DFT results

When the reaction O-H* + HfCl4 → O-HfCl3* + HCl at a full inhibitor layer of acetic acid (bound by AcOH + OH* → C2H3O2* + H2O; 3.8 per nm²), less one molecule per cell, on model Ru native oxide: disordered RuO₂ overlayer on Ru(0001), 3.8 OH per nm² (1.57 nm² surface unit cell, gas-phase pressure of 10 Pa) is calculated with transition-state theory on r2SCAN+rVV10 (remark: not checked against measurements; from a constrained structure, not a true saddle; one patch of a glass that a learned potential made; the reference layer relaxed to a lower form; the true top may be higher; with estimated vibrations), the kB T² d ln k/dT for the reaction from the adsorbed state at 250 °C is 0.71 eV, the base-10 logarithm of the Arrhenius A factor for reaction from the adsorbed precursor state in s⁻¹ at 250 °C is 13.1, the log10 of the first-order rate constant for reaction of the adsorbed species, in s⁻¹, at 250 °C is 6.3 and the log10 of the reactive sticking coefficient at 250 °C is 0.0.
When an O atom (in C5H7O2; bonded to C, and to In of the surface; one of 2 alike) of reacted acetylacetone (enol) (split into C5H7O2 (on In) and H (on O)) on bixbyite In₂O₃ exposing an adsorbate-free (111) plane (surface coverage 0.56 nm⁻²) is calculated with PBEsol ΔSCF on r2SCAN+rVV10 geometries (remark: not checked against measurements; other products may be lower), the O 1s binding energy minus that of O bonded to C in gaseous acetylacetone is -0.57 eV.